Simulation summary

| formula | symmetry | system | experiment | functional | remark | result |
|---|---|---|---|---|---|---|
| GeS₂ | P4₂/nmc | -3% biaxial strain parallel to (001) | unstrained GeS2 (phase not stated): band gap 3.4 eV | HSE06@PBE | - | theoretical energy band gap 2.39 eV |
| Sr₃HfTi₂O₉ | P4/mmm | uniaxial strain ε = +2.4% along [001] | - | r2SCAN+rVV10 | - | electron band mass 0.67 m0 |
| PdIrCo4Pt2 | P2/m | - | - | DFT (r2SCAN) | doubtful: it includes the strain energy of another functional's geometry | ΔE_f 0.00 eV per atom |
| Fe3CoPd8 | P2/m | - | - | PET-OMat-S (machine-learned potential) | - | arithmetic mean of the Voigt and Reuss shear moduli 69.40 GPa; VRH-averaged elastic modulus E 179.5 GPa |